r2SCAN+rVV10 gives the (11-26) surface plane of TaNb2B6 [P6/mmm] a surface energy σ of 2.32 J/m^2. r2SCAN+U predicts that the (103) surface plane of MgMo2O4 [Fd-3m] (remark: may be polar) has a surface energy σ of 1.79 J/m^2. r2SCAN predicts that the (01-12) surface plane of Sc2O2S [P-3m1] has a surface energy σ of 0.97 J/m^2. r2SCAN predicts that the (010) surface plane of La11Mg9Co4 [Cmmm] has a surface energy σ of 0.78 J/m^2. r2SCAN gives the (310) surface plane of La2Pd2Al [Immm] a surface energy σ of 1.10 J/m^2. r2SCAN gives the (210) surface plane of Fe13Ir3 [P4/mmm] a surface energy σ of 2.66 J/m^2. r2SCAN gives the (201) surface of CaSnCl4 [C2/m] a surface energy σ of 0.05 J/m^2. r2SCAN gives the (10-12) surface plane of YbHg2 [P6/mmm] a surface energy σ of 0.77 J/m^2. r2SCAN predicts that the (310) surface plane of Sr2Ca(BO3)2 [C2/c] has a surface energy σ of 0.86 J/m^2. r2SCAN+rVV10 gives the (100) surface of BaAg2SiS4 [I222] (remark: perhaps lowered by a distortion) a surface energy σ of 0.52 J/m^2. r2SCAN+rVV10 predicts that the (110) surface plane of RhSbSe [P213] has a surface energy σ of 1.52 J/m^2. r2SCAN predicts that the (001) surface plane of W3Ge4 [I4/mmm] has a surface energy σ of 1.59 J/m^2. r2SCAN predicts that the (011) surface plane of Hf8RuTe6 [Pmmn] (remark: perhaps lowered by a distortion) has a surface energy σ of 0.72 J/m^2. r2SCAN gives the (111) surface plane of Tm5Rh4Ge10 [P4/mbm] a surface energy σ of 1.40 J/m^2. r2SCAN+rVV10 gives the (30-2) surface plane of Rb2Sb4S7 [P21/c] a surface energy σ of 0.29 J/m^2. r2SCAN+D4 predicts that the (0001) surface of Ge4As2Te7 [R-3m] has a surface energy σ of 0.13 J/m^2. r2SCAN predicts that the (100) surface of Hf6Sn2O [P4/mnc] has a surface energy σ of 1.64 J/m^2. r2SCAN gives the (001) surface plane of ScReAl [Imma] a surface energy σ of 2.03 J/m^2. r2SCAN gives the (11-1) surface plane of H-LaBO3 [P21/m] a surface energy σ of 0.64 J/m^2. r2SCAN predicts that the (0001) surface plane of LuMn6AlGe5 [P6mm] has a surface energy σ of 1.45 J/m^2. r2SCAN predicts that the (110) surface plane of A15 V3Au has a surface energy σ of 2.43 J/m^2. r2SCAN+rVV10 predicts that the (110) surface plane of stannite CuZn2GaSe4 has a surface energy σ of 0.57 J/m^2. r2SCAN predicts that the (21-30) surface of Sc6RuTe2 [P-62m] has a surface energy σ of 0.91 J/m^2. r2SCAN predicts that the (001) surface of CaSc2Te4 [P2/m] has a surface energy σ of 0.46 J/m^2. r2SCAN gives the (105) surface of AgZnGaTe3 [I-42d] (remark: perhaps lowered by a distortion) a surface energy σ of 0.32 J/m^2. r2SCAN+rVV10 gives the (103) surface plane of CuZnAuSiTe4 [I-4] a surface energy σ of 0.42 J/m^2. r2SCAN gives the (11-26) surface plane of NbMo4 [R-3m] a surface energy σ of 3.31 J/m^2. r2SCAN predicts that the (010) surface of TaNb2Mo2 [Cmcm] has a surface energy σ of 2.61 J/m^2. r2SCAN predicts that the (11-2) surface plane of Sr2FeTaO6 [P21/c] has a surface energy σ of 1.27 J/m^2. r2SCAN predicts that the (100) surface of Sr2BeSi2O7 [P-421m] has a surface energy σ of 1.20 J/m^2. r2SCAN+U gives the (0001) surface plane of Zn2Ge3O8 [P63mc] (remark: may be polar) a surface energy σ of 0.81 J/m^2. r2SCAN predicts that the (11-20) surface plane of SrFeSbO6 [P312] (remark: may be polar) has a surface energy σ of 1.29 J/m^2.